{"formula": "CuGeO3", "sg": "Pmmn, orthorhombic", "xc": "r2SCAN+U+rVV10", "ΔE_f [eV per atom]": -1.42}
{"formula": "KLi11Au6Sn6", "sg": "P-3m1, trigonal", "xc": "r2SCAN+rVV10", "volume [Å³/atom]": 18.8}
{"formula": "RbGaSi2S6", "sg": "P1, triclinic", "xc": "r2SCAN", "ΔE_f [eV per atom]": -1.00}
{"formula": "Sc6Zr2WC8", "sg": "R-3, rhombohedral", "xc": "r2SCAN", "density [g/cm^3]": 5.36, "energy above the convex hull of competing phases [meV/atom]": 58, "crystal binding energy relative to isolated atoms [eV per atom]": 6.78, "density of states at the Fermi level [per eV per atom]": 0.15}
{"formula": "Ni3Ga3Sn", "sg": "P-3m1, trigonal", "xc": "r2SCAN", "volume [Å³/atom]": 14.9}
{"formula": "Ba3Si", "sg": "Cmcm", "xc": "r2SCAN+rVV10", "volume [Å³/atom]": 45.4}
{"formula": "Fe2GeAs", "sg": "P21/c, monoclinic", "xc": "r2SCAN", "net spin moment [μ_B/atom]": 0.00}
{"formula": "stibiotantalite (TaSbO4)", "xc": "r2SCAN", "hydrogenic acceptor ionization energy E_A [meV]": 17.0, "orbit radius of an acceptor-bound hole in the hydrogenic model [Å]": 6.4, "static dielectric constant for point-charge screening": 65.9}
{"formula": "CdP2H", "sg": "C2221", "xc": "r2SCAN", "ΔE_f [eV per atom]": -0.11}
{"formula": "rock salt ScSe", "case": "(100) face", "xc": "r2SCAN", "workfunction [eV]": 3.11}
{"formula": "Sc3InN4", "sg": "Pm-3m", "xc": "r2SCAN", "density [g/cm^3]": 5.41, "energy above the convex hull of competing phases [meV/atom]": 89, "crystal binding energy relative to isolated atoms [eV per atom]": 5.77}
{"formula": "Nb8O", "sg": "Fmmm, orthorhombic", "case": "(012) face", "xc": "r2SCAN", "surface energy γ [J/m2]": 2.20}
{"formula": "Sc6Ta3C8", "sg": "P-31m", "case": "(2-1-12) surface", "xc": "r2SCAN", "surface energy γ [J/m2]": 1.50}
{"formula": "Zn4Be16Se19", "sg": "I-4, tetragonal", "xc": "r2SCAN+rVV10", "G [GPa]": 51, "Young's modulus [GPa]": 124}
{"formula": "ordered LaGa0.5Al0.5O3", "sg": "R-3, rhombohedral", "case": "start: r²SCAN", "xc": "GW (G0W0 from r2SCAN)", "computed bandgap energy [eV]": 6.81}
{"formula": "Ga7AlP8", "sg": "F-43m", "case": "V on Ga's site", "xc": "r2SCAN, against HSE06's band edges", "depth of the donor charge transition level from the CBM [eV]": 2.20, "depth of the defect's deepest level from the nearer band edge [eV]": 0.49, "acceptor ionization energy ΔE_A from the valence band edge [eV]": 1.78}
{"formula": "Li2HgGeSe4", "sg": "Pna21, orthorhombic", "xc": "r2SCAN+rVV10", "net spin moment [μ_B/atom]": 0.00}
{"formula": "MgZn4S5", "sg": "Pmn21", "xc": "the Wannier-Mott model (on r2SCAN's masses and permittivity)", "remark": "by the Wannier-Mott model", "computed electron–hole binding energy counted in the optical gap E_opt [eV]": 0.08}
{"formula": "Sr3(SO4)F4", "sg": "Pmma, orthorhombic", "xc": "r2SCAN+U, scaled to measurement", "Mn²⁺ emission energy (r2SCAN+U) [eV]": 1.98}
{"formula": "Sc4Zr15N20", "sg": "R-3m, rhombohedral", "case": "(0001) face", "xc": "r2SCAN", "surface energy γ [J/m2]": 0.28}
{"formula": "Nb6Sn3C4", "sg": "P-31m", "xc": "r2SCAN+rVV10", "volume [Å³/atom]": 15.1}
{"formula": "LiVO2(OH)2", "sg": "C2, monoclinic", "xc": "r2SCAN+rVV10", "volume [Å³/atom]": 10.5}
{"formula": "Be4PoTe3", "sg": "Pmn21, orthorhombic", "xc": "r2SCAN+rVV10", "ΔE_f [eV per atom]": -0.37}
{"formula": "Li2GeSe3", "sg": "Cc, monoclinic", "xc": "r2SCAN+rVV10", "G [GPa]": 13, "Young's modulus [GPa]": 34}
{"formula": "Mn4Co4Rh4SnSb3", "sg": "P4/mmm", "xc": "r2SCAN", "ΔE_f [eV per atom]": -0.35}
{"formula": "BeRh2O4", "sg": "Fd-3m, cubic", "case": "(111) face", "xc": "r2SCAN", "surface energy γ [J/m2]": 1.58}
{"formula": "Li2WO4", "sg": "I-42d, tetragonal", "xc": "HSE06", "computed direct gap E_g^dir [eV]": 6.55, "computed SOC-corrected band gap [eV]": 6.46, "lab value": "Li2WO4 (R-3): optical gap = 4.1 eV (direct allowed Tauc fit, UV-Vis Kubelka-Munk Tauc plot)"}
{"formula": "KNaCuNbOTe3", "sg": "P21/c, monoclinic", "xc": "r2SCAN", "ΔE_f [eV per atom]": -1.08}
{"formula": "LaTiTaO6", "sg": "P312, trigonal", "case": "neutral vacant oxygen site (VO)", "xc": "r2SCAN with the RPA's correction", "RPA-corrected oxygen vacancy formation energy [eV]": 6.10}
{"formula": "Cd2Pb3Bi", "sg": "I41/amd, tetragonal", "case": "(105) face", "xc": "r2SCAN", "workfunction [eV]": 3.89}
{"formula": "Na2Ba4Ca3MgB6N12", "sg": "C2/m, monoclinic", "case": "(010) face", "xc": "r2SCAN", "remark": "may be polar", "surface energy γ [J/m2]": 1.16}
{"formula": "ordered Cs0.5Rb0.5Ni9In8Sb2", "sg": "R3m, rhombohedral", "xc": "r2SCAN+rVV10", "volume [Å³/atom]": 18.9}